Computed values

When ErNaK<sub>2</sub>Br<sub>6</sub> in No. 14 is calculated with r2SCAN+rVV10, the average volume per atom is 31.6 Å^3/atom.
We ran r2SCAN on Sn<sub>4</sub>Cu<sub>9</sub>Ca in No. 140 and found that its average partial charge on calcium by Bader partitioning is 1.45 e, its average partial charge on copper by Bader partitioning is -0.17 e and its average partial charge on tin by Bader partitioning is 0.02 e.
When Ti<sub>2</sub>Ni<sub>3</sub>Te<sub>3</sub>O<sub>16</sub> in No. 8 is calculated with r2SCAN+U shifted to the HSE06 gap, the refractive index in the long-wavelength limit is 2.02, the ion-clamped dielectric constant is 4.09, the index of refraction n for 589 nm light is 2.08, the long-wavelength birefringence is 0.112, the birefringence at 589 nm is 0.116 and the threshold energy for direct absorption of 1 per micrometer is 3.19 eV.
We ran r2SCAN on the 193Ir Mössbauer spectrum of Rh5IrS8 in F-43m and found that its iridium isomer shift referenced to metallic iridium is -0.41 mm/s and its ΔE<sub>Q</sub>(Ir) is 0.00 mm/s.
We ran r2SCAN on MnRuRhGa in F-43m and found that its spectral reflectance R(λ) at 450 nm is 50 %, its spectral reflectance R(λ) at 550 nm is 52 %, its spectral reflectance R(λ) at 633 nm is 55 % and its spectral reflectance R(λ) at 650 nm is 55 %.
When CoMoNb in No. 70 is calculated with r2SCAN, the modulus of the molybdenum nuclear quadrupole coupling e²Qq/h is 2.83 MHz, the highest-frequency Mo NQR line is 0.797 MHz, the main component V<sub>zz</sub> of the EFG tensor at Co is -0.74 ×10²¹ V/m², the electric field gradient asymmetry η at the cobalt nucleus is 0.43, the modulus of the cobalt nuclear quadrupole coupling e²Qq/h is 7.49 MHz and the highest-frequency Co NQR line is 1.57 MHz.
When Pb<sub>2</sub>PtNa in No. 63 is calculated with r2SCAN, the imaginary dielectric function ε<sub>2</sub> (interband only) at 3 eV is 11 and the imaginary dielectric function ε<sub>2</sub> (interband only) at 5 eV is 6.6.
We ran r2SCAN+rVV10 on PtCoTe<sub>4</sub> in No. 10 and found that its imaginary dielectric function ε<sub>2</sub> (interband only) at 0.5 eV is 20, its imaginary dielectric function ε<sub>2</sub> (interband only) at 0.75 eV is 23, its imaginary dielectric function ε<sub>2</sub> (interband only) at 1 eV is 25, its imaginary dielectric function ε<sub>2</sub> (interband only) at 1.25 eV is 26, its imaginary dielectric function ε<sub>2</sub> (interband only) at 1.5 eV is 29 and its imaginary dielectric function ε<sub>2</sub> (interband only) at 2 eV is 23.
When C20H18N4O15P2V4 in P-1 is calculated with r2SCAN+rVV10, the average partial charge on nitrogen by Bader partitioning is -1.34 e, the average partial charge on hydrogen by Bader partitioning is 0.17 e, the average partial charge on vanadium by Bader partitioning is 2.20 e, the average partial charge on carbon by Bader partitioning is 0.20 e, the average partial charge on phosphorus by Bader partitioning is 3.88 e and the average partial charge on oxygen by Bader partitioning is -1.22 e.
When IrCaB in No. 187 is calculated with r2SCAN, the N(E<sub>F</sub>) including spin-orbit coupling is 0.40 per eV per atom and the cohesive energy with SOC is 5.48 eV atom⁻¹.
When NaZr2TiF11 in C2/m is calculated with HSE06, the theoretical energy band gap is 1.76 eV.
We ran r2SCAN on Zn<sub>6</sub>Sm<sub>2</sub>Ge<sub>3</sub> in No. 189 and found that its average partial charge on samarium by Bader partitioning is 1.49 e, its average partial charge on zinc by Bader partitioning is 0.02 e and its average partial charge on germanium by Bader partitioning is -1.05 e.